r2SCAN ΔSCF on r2SCAN+rVV10 geometries gives a P atom (bonded to 3 Cl) of gaseous phosphorus trichloride (PCl3) (in the isolated-molecule limit) a core-level P 2p3/2 binding energy (from the vacuum level, calibrated to one measured line) of 139.86 eV, a core-level P 2p3/2 binding-energy shift (relative to P bonded to 3 H in gaseous PH3) of 2.82 eV, an initial-state part of the P 2p3/2 shift (relative to P bonded to 3 H in gaseous PH3) of 3.50 eV and a final-state (screening) part of the P 2p3/2 shift (relative to P bonded to 3 H in gaseous PH3) of -0.68 eV.